Simulation summary

A neutral vacant Ti site in Ti4MoIr3 in I4/mmm, tetragonal (32-atom cell, from the pure elements) was studied in PET-OMAD-S (machine-learned potential), where its formation energy equals 3.1 eV.

Within N12, a neutral vacant Ru site (site 1 of 3) in Ru5Rh in P-6m2, hexagonal (54-atom cell, Rh-rich) (remark: doubtful: it includes the strain energy of another functional's geometry) is found to have a formation energy of 3.1 eV.